DFT results

## HfZrO4, sheet, +2% uniaxial strain in its plane, at right angles to a shortest lattice vector, other dimensions held
DFT (PBEsol) results
mean NN distance: 2.099 angstrom
geometric thickness (center to center of the outermost atoms): 1.891 angstrom
min. O–1NN distance: 2.093 angstrom
largest O–ligand distance in the first coordination shell: 2.134 angstrom

## Ag2MgSiS4 [P1]
optB88-vdW results
remark: doubtful: it includes the strain energy of another functional's geometry
enthalpy of formation: -0.8 eV/atom

## Ho3Co3As5 [C2/m]
DFT (PBE) results
enthalpy of formation: -0.7 eV/atom

## V2ScN2I [P-6m2]
DFT-LDA results
remark: doubtful: it includes the strain energy of another functional's geometry
enthalpy of formation: -1.1 eV/atom

## NiCoPd [P3m1]
DFT (PBE) results
net magnetic moment μ: 0.9 Bohr magnetons per atom

## Mo3S4Se2, freestanding sheet
DFT (PBEsol) results
mean NN distance: 2.417 angstrom
geometric thickness (center to center of the outermost atoms): 3.285 angstrom
a: 3.182 angstrom
length of lattice vector b: 16.52 angstrom
mean Mo-site bond distance (CN = 6): 2.433 angstrom

## PbTiO3 [Amm2]
DFT-LDA results
remark: doubtful: it includes the strain energy of another functional's geometry
enthalpy of formation: -2.6 eV/atom
lab value: PbTiO3 (distorted CaTiO3 type, P4mm): formation enthalpy -286.5 kcal/mol (298 K)

## Ni3Cd3Te4 [Pm], -2.4% biaxial strain in the (010) plane
DFT (PBE) results
density of electronic states g(E) within roughly 0.2 eV on either side of the Fermi level: 0.487 states/eV per atom

## intermetallic Y4AgHg2Cd [R-3m]
r2SCAN+SOC results
remark: doubtful: it includes the strain energy of another functional's geometry
enthalpy of formation: -0.5 eV/atom

## thallium gallium aluminum phosphide (TlGa2AlP4) [Pm]
PET-OMat-S (machine-learned potential) results
volume: 23 Å3/atom

## GeSi2 [P-3m1], -2.4% uniaxial strain along [1-100]
GFN1-xTB (tight binding) results
remark: without LO-TO splitting
highest-frequency Γ mode without LO–TO splitting: 451 1/cm

## intermetallic TiTaRu2 [Fm-3m], at 6 GPa
revPBE results
remark: doubtful
density of electronic states g(E) within roughly 0.2 eV on either side of the Fermi level: 0.851 states/eV per atom

## strontium calcium lead sulfide (SrCaPb2S6) [I-42m]
DFT-LDA results
remark: doubtful: it includes the strain energy of another functional's geometry
enthalpy of formation: -1.0 eV/atom

## SiGe [Pmma]
DFT (PBEsol) results
softest optical mode frequency at q = 0 (negative if unstable): 92.45 1/cm

## Mg2BVO6 [R3], -4.5% uniaxial strain along [11-20]
HSE06 hybrid DFT results
calculated minimum direct energy gap: 4.545 eV

## lutetium indium gallium oxide (LuInGa2O6) [R3], -1.6% biaxial strain in the (0001) plane
DFT (PBEsol) results
remark: doubtful
reciprocal of the direction-averaged inverse hole effective mass: 2.259 m₀